| compound | case | theory | remark | result |
|---|---|---|---|---|
| elementary reaction CH₂NH₂* → CH₂* + NH₂* on the Sc–Si termination of ScSi(010) (indices for a cell with c < a < b) | - | harmonic transition-state theory on optB88-vdW//rev-vdW-DF2 | the same calculation in rev-vdW-DF2 missed its lab check on barriers | log10 of the rate constant of the forward reaction in s⁻¹ at 200 °C 2.5; log10 of the rate constant of the forward reaction in s⁻¹ at 300 °C 4.5; log10 of the rate constant of the forward reaction in s⁻¹ at 400 °C 5.9; log10 of the reverse rate constant in s⁻¹ at 300 °C, per site at unit coverages -2.1 |
| germanium replacing one silicon atom in the outermost layer of the (0001) surface of Ti₅Si₃ terminated by silicon and titanium | - | RPBE on rescaled rev-vdW-DF2 geometries | the same calculation in rev-vdW-DF2 missed its lab check on pure metals | energy to replace one silicon atom with germanium using the elemental solids as reservoirs -0.15 eV |
| hydroxyl-terminated monoclinic HfO₂(-111) with 2.3 terminal and 2.3 bridged OH per nm² | band of the C-H stretch of CH2 bonded to Al and C (the higher in wavenumber of 2 such; one mode per cell) at the reacting site after the step O-H* + AlEt3 → O-AlEt2* + C2H6, 1.3 nm² cell | r2SCAN+rVV10 | such values missed their lab check in r2SCAN+rVV10; the product may have lower forms | wave number (harmonic) 2994 1/cm; anharmonic wavenumber estimated from a Morse potential 2856 1/cm; harmonic vibrational frequency upon H-to-D isotopic substitution 2198 1/cm |
| Sc/P co-substituted Hf₀.₅Zr₀.₅O₂ (monoclinic, P21/c) with cation fractions of 3.12% and 3.12%, respectively | stress-free, one quasi-random Hf15Zr15ScPO64 cell | DFT-PBEsol | not checked against measurements | energy above the polar orthorhombic phase (Pca2_1) -46.8 meV per formula unit |
| thermal ALD of CoSi₂ on Si-terminated CoSi₂(111) using Co(CO)₃(NO) and then SiH₃Cl | doses: 10 Pa for 2 s then 100 Pa for 10 s, with 5 s purges | a mean-field microkinetic model on optB88-vdW//rev-vdW-DF2 (worse than guessing on published processes) | this model missed its lab check; the model has no sink for the precursor's carbon, so any that stays limits growth; saturation is unsure, as dense layers rebuild the surface; no growth of CoSi2, with solid Si3N4 favoured; that may be false, as this functional puts deposition too far uphill | net areal density of Si atoms added per cycle at 200 °C 0.0076 atoms/nm² |
| α-cristobalite SiO₂(101) slab terminated by 4.9 single Si–OH groups per nm² of surface | etch step (*O)3SiF + HF(g) → (*O)2SiF2 + *OH (HF breaking the Si-O back bond; biaxially strained by +2%), 1.70 nm² cell | rev-vdW-DF2//r2SCAN+rVV10 | not checked against measurements | binding energy of the reactant to the surface (negative if bound) -0.68 eV; reaction energy from separated reactants to product -0.02 eV; reaction energy at the most favourable site found (product relative to separated reactants) -0.34 eV |
| SiH3SiH2 adsorbed on Ru/Si-terminated CsCl-type RuSi(110) precovered with 2.1 tmm per nm² | 0.97 nm² cell, tmm: trimethylenemethane | optB88-vdW//rev-vdW-DF2 | the same calculation in rev-vdW-DF2 missed its lab check on clean surfaces; a bond is so stretched that an adsorbate may be little more than its pieces | E_form using SiH₄ gas and H₂ gas as references -2.27 eV |
| homogeneous gas-phase protolytic reaction between Ga(C₂H₅)₂F and HF producing Ga(C₂H₅)F₂ and C₂H₆ | - | ωB97M-V//ωB97X-D3(BJ) | - | enthalpy change of the reaction at 298 K -105.9 kJ/mol; Gibbs free energy of the products relative to the reactants at 100 °C and 1 bar -110.2 kJ/mol; Gibbs free energy of the products relative to the reactants at 200 °C and 1 bar -111.5 kJ/mol; Gibbs free energy of the products relative to the reactants at 300 °C and 1 bar -112.7 kJ/mol; Gibbs free energy of the products relative to the reactants at 400 °C and 1 bar -113.8 kJ/mol |
| bare NiSi(010), in the setting Pnma, whose b is the shortest axis | C atom (bonded to H and 2 C; one of 4 alike) of intact adsorbed benzotriazole, coverage 0.89 per nm² | r2SCAN ΔSCF on r2SCAN+rVV10 geometries | not checked against measurements; the thin slab distorts; the surface is metastable, as it has a lower form | core-level C 1s binding-energy shift (relative to C bonded to H and 2 C in gaseous benzotriazole, a mean over 4 such atoms, after adding the adsorbate-free surface's work function) -1.38 eV; initial-state part of the C 1s shift (relative to C bonded to H and 2 C in gaseous benzotriazole, a mean over 4 such atoms, after adding the adsorbate-free surface's work function) 0.51 eV; final-state (screening) part of the C 1s shift (relative to C bonded to H and 2 C in gaseous benzotriazole, a mean over 4 such atoms, after adding the adsorbate-free surface's work function) -1.89 eV |
| Al(001)/P4mm-PbZr₀.₅Ti₀.₅O₃(001)/Al(001) junction in short circuit | 16 cation planes thick, ending in (Zr,Ti)O2 below and PbO above, ordered alloy, fcc Al strained to fit the film, abrupt single-domain model | r2SCAN+rVV10 | not checked against measurements; an electrode reconstructed; carriers spilled into the film in r2SCAN+rVV10, so barriers and fields reflect a pinned band edge, not the interface; such voltages were far off in lab checks, mostly with the wrong sign | built-in voltage V_bi (top minus bottom electron barrier, D = 0) 0.80 V |
| gaseous TaF4(NHtBu) | name: (tert-butylamido)tetrafluorotantalum | G0W0@ωB97X-D3(BJ)//ωB97X-D3(BJ) | not checked against measurements | BE of occupied level 19 (levels counted from the highest, degeneracies grouped) 16.7 eV; BE of occupied level 20 (levels counted from the highest, degeneracies grouped) 17.1 eV; BE of occupied level 21 (levels counted from the highest, degeneracies grouped) 17.2 eV; BE of occupied level 22 (levels counted from the highest, degeneracies grouped) 19.2 eV; BE of occupied level 23 (levels counted from the highest, degeneracies grouped) 22.9 eV; BE of occupied level 24 (levels counted from the highest, degeneracies grouped) 24.8 eV |
| V_O defect in amorphous In-Y oxide, In/Y = 5/1 | mean over sites | DD-PBE0 | a learned potential made the glass; not checked against measurements; some of its traps are shallow in r2SCAN, and may ionise in a larger cell; leaves out sites that trap nothing; at some sites another trap is over 1 eV lower | trap depth E_c − E_t (2+/0) -0.09 eV; CTL (+2/0) depth from the CBM, including any downhill hop at each charge -0.20 eV; E_CBM − E(+2/0) with both charge states at the same site 0.24 eV |